{"formula": "hafnium zirconate", "sg": "P2_1", "case": "Rh incorporated on the Zr sublattice (Rh_Zr), ordered phase of the alloy", "xc": "DD-RSH-CAM", "dNN(Rh–O) at q = 0 [angstrom]": 1.93, "off-center distance of the Rh dopant, charge state 0 [angstrom]": 0.28, "dNN(Rh–O) at q = -1 [angstrom]": 1.99, "off-center distance of the Rh dopant, charge state -1 [angstrom]": 0.35, "dNN(Rh–O) at q = -2 [angstrom]": 2.07, "off-center distance of the Rh dopant, charge state -2 [angstrom]": 0.30}